According to GGA-PBEsol, a (010) slab of nickel zirconium germanide Ni2Zr3Ge4 in C2/m, #12 (4.0 Å thick layer) has a density of states within about 0.2 eV of the Fermi level of 0.356 states/eV per atom.
According to GGA-PBEsol, a neutral yttrium vacancy in Y-V-Ir compound Y2VIr3 in R-3m, #166 (24 atoms/cell) has a density of states within about 0.4 eV of the Fermi level of 0.660 states/eV per atom.
At the r2SCAN meta-GGA level, SnSi3C2Ge2 in P3m1 shows a lattice constant a of 3.606 Å and a lattice constant c of 24.07 Å.
According to HSE06 hybrid DFT, a (001) slab of Rb2ZrCl2I4 in C2/m, #12 (19.2 Å thick layer) has a surface energy of 0.03 J/m2.
According to r2SCAN meta-GGA, the (110) surface of InSnI3 in C2/m (8.6 Å film) has an electron affinity of 3.40 eV.
According to HSE06 hybrid DFT, a (100) slab of Nb-Rh compound Nb2Rh in I4/mcm, #140 (6.2 Å thick layer) has a calculated band gap of 0.00 eV.
At the DFT-LDA level, a (010) slab of HfTiSi2O8 in Immm, #71 (9.4 Å thick layer) shows an ionization energy of 7.73 eV.
At the r2SCAN+SOC level, a lithium-for-magnesium substitution in Mg-La-Y compound Mg4LaY in F-43m, #216 (1 of 32 replaced) (remark: doubtful: it includes the strain energy of another functional's geometry) shows a substitution energy of 0.28 eV.
According to DFT-LDA, the zirconium titanium vanadium nitride ZrTiV2N4 in R3m, #160 (remark: doubtful: it includes the strain energy of another functional's geometry) has a formation energy of -1.72 eV/atom.
According to PET-OMAD-S (machine-learned potential), Cu2CdSiSSe3 in Cm, #8 has a formation energy of -0.41 eV/atom.
At the HSE06 hybrid DFT level, Sn substituting for Si (site 1 of 4) in Ge5Si7 in P-4m2 (1 in 28) shows a calculated widest gap near the Fermi level of 0.925 eV and a calculated gap between filled and empty levels of 0.925 eV.
According to HSE06 hybrid DFT, the Ag-Au-Sn compound AgAu3Sn in C2/c, #15 (remark: doubtful: it includes the strain energy of another functional's geometry) has a formation energy of -0.05 eV/atom.